gas-phase silyl group transfer between NbI5 and SiH4 producing Nb(SiH3)I4 and HI by PBE0-D3(BJ)//ωB97X-D3(BJ) (remark: not checked against measurements) -> enthalpy of reaction at 298 K 75.8 kJ/mol
bare Ag(111), ordered monolayer of the phosphonic acid C12H27O3P (R-PO(OH)2 → RPO3H* + ½ H2, R = dodecyl) by rev-vdW-DF2 (remark: not checked against measurements; a small difference, which magnifies errors) -> reaction energy per additional molecule as coverage goes from 3.47 to 3.97 nm⁻² (negative if favourable) -2.0 eV, reaction energy per additional molecule as coverage goes from 3.97 to 4.63 nm⁻² (negative if favourable) -1.8 eV